Computed values

Within HSE06, BaZr2As2 (I4/mmm) is found to have a bulk modulus K of 51 GPa.
Within PBEsol, CoIn2 (I4/mcm) is found to have a bulk modulus K of 53 GPa.